Within PBEsol, bcc Mo Σ9 (114)[1-10] symmetric tilt grain boundary, C diffusion (remark: the same calculation in r2SCAN missed its lab check) is found to have an energy barrier for interstitial carbon migration parallel to [1-10] of 1.77 eV and an energy barrier for interstitial carbon migration parallel to [22-1] of 3.57 eV.